DFT results

1. tetragonal Co₄ZrB₄ (P4₂/n): r²SCAN maximum on-site magnetic moment 0.70 μ_B, μ0M 0.00 T, magnitude of the spin polarisation of the Fermi-level density of states 0.00 %, energy of the lowest non-ferromagnetic order relative to the ferromagnetic state -26 meV per magnetic atom
2. SrNiO3 (Pm-3m): r2SCAN+DMFT at 600 K with no U on the anions, paramagnetic first plasmon energy from dynamical mean-field theory, for the best-conducting or mean polarisation 4.67 eV